First-principles data

| compound | system | functional | remark | result |
|---|---|---|---|---|
| α-cristobalite SiO2(101) surface with 4.9 OCH3 groups per nm² | C atom (in CH3; bonded to 3 H, and to C of the surface) of reacted AlMe2Cl (split into CH3AlCl (on O) and C2H6 (with CH3 from the slab, with no bond to the surface)), θ = 0.61 nm⁻² | PBEsol ΔSCF on r2SCAN+rVV10 geometries | its lab check passed, but had no case like this; other products may be lower | E_B(C 1s) (adsorbate-free surface E_vac = 0, calibrated to one experimental line) 289.00 eV |
| hydroxylated monoclinic HfO2(-111) surface (2.3 terminal OH/nm², 2.3 bridging OH/nm²) | C atom (in C12H30N4W; bonded to 3 H and C; 4.7 Å above the adsorbate-free surface's top heavy atom; one of 3 alike) of reacted W(NtBu)2(NMe2)2 (turned into C12H31N4OW (with OH from the slab, on Hf and O)), θ = 0.57 nm⁻² | HSE06 ΔSCF on r2SCAN+rVV10 geometries | its lab check passed, but had no case like this; other products may be lower | E_B(C 1s) (adsorbate-free surface E_vac = 0, calibrated to one experimental line) 290.12 eV |
| fluorinated hexagonal (wurtzite) ZnO(10-10) with a surface F density of 11.9 nm⁻² | C atom (in C5H7O2; bonded to O and 2 C; one of 2 alike) of reacted acetylacetone (enol) (split into C5H7O2 (on Zn) and H (on O)), θ = 0.75 nm⁻² | r2SCAN ΔSCF on r2SCAN+rVV10 geometries | its lab check passed, but had no case like this; the surface is metastable, as it has a lower form; other products may be lower | E_B(C 1s) (adsorbate-free surface E_vac = 0, calibrated to one experimental line) 293.10 eV |
| (2×2)-O/Ru(0001) (0.25 ML, hcp hollow) | C atom (bonded to 3 H and C; 2.6 Å above the adsorbate-free surface's top heavy atom; one of 2 alike) of intact adsorbed SiH2(NEt2)2, θ = 0.57 nm⁻² | RPBE ΔSCF on r2SCAN+rVV10 geometries | its lab check passed, but had no case like this; partly dissociated, with a bond stretched by over 18%; at best metastable, as a reacted form is lower; a bond of the surface opens | C 1s core-level binding energy (CLBE, Fermi-level reference, aligned to one measured peak) 284.50 eV |
| bare β-Si3N4(0001) | C atom (bonded to 2 H, O and C; C-O 1.41 Å, C-C 1.51 Å; one of 2 alike) of intact adsorbed Si(OEt)4, coverage 0.67 per nm² | PBEsol ΔSCF on r2SCAN+rVV10 geometries | its lab check passed, but had no case like this; the surface is metastable, as it has a lower form; partly dissociated, with a bond stretched by over 18% | E_B(C 1s) (adsorbate-free surface E_vac = 0, calibrated to one experimental line) 292.44 eV |
| adsorbate-free Cu (110) facet | C atom (in C2H5; bonded to 2 H and C, and to 2 Cu of the surface) of the adsorbed product of the step ZnEt2 → ZnEt* + Et*, θ = 0.93 nm⁻² | RPBE ΔSCF on r2SCAN+rVV10 geometries | its lab check passed, but had no case like this; the product may have lower forms | C 1s core-level binding energy (CLBE, Fermi-level reference, aligned to one measured peak) 283.53 eV |
| hydroxylated α-Al2O3(0001) (5.1 terminal OH/nm², 5.1 bridging OH/nm²) | C atom (bonded to 2 H, O and C) of intact adsorbed EtOH, θ = 0.73 nm⁻² | PBEsol ΔSCF on r2SCAN+rVV10 geometries | a bond of the surface opens | E_B(C 1s) (adsorbate-free surface E_vac = 0, calibrated to one experimental line) 293.17 eV |